Computed values

K(PF6)Kr (F-43m) | DFT-r2SCAN | E_ST (hole) 1.89 eV | separation between the STH level and the top of the valence band 4.52 eV
Cs2CaMgCl6 (Fm-3m) | r²SCAN+rVV10 | E_ST (hole) 0.72 eV | separation between the STH level and the top of the valence band 2.32 eV
α-Mg2P2O7 | DFT-r2SCAN | E_ST (hole) 0.96 eV | separation between the STH level and the top of the valence band 2.43 eV
BaLa2O2F4 (P-3m1) | r²SCAN+rVV10 | E_ST (hole) 0.71 eV | separation between the STH level and the top of the valence band 2.25 eV | hole polaron migration barrier 0.14 eV
h-MgO | DFT-r2SCAN | E_ST (hole) 0.36 eV | separation between the STH level and the top of the valence band 1.39 eV
orthorhombic NaTaO3 (Pnma) | DFT-r2SCAN | E_ST (hole) 0.58 eV | separation between the STH level and the top of the valence band 1.80 eV
ordered Ge0.5Si0.5O2 (I41md) | DFT-r2SCAN | E_ST (hole) 0.06 eV | separation between the STH level and the top of the valence band 0.91 eV
Pb2O(SO4) (C2/m) | DFT-r2SCAN | E_ST (hole) 0.57 eV | separation between the STH level and the top of the valence band 1.69 eV